Q: What does DFT-LDA give for PdFe₇ (Cmmm, orthorhombic) (+1% uniaxial strain parallel to [100])?
A: The net magnetic moment is 2.16 μB/atom.

Task: estimate the AM05 result for LaCaNaCl₆ (P312, trigonal).
Answer: calculated band gap 4.45 eV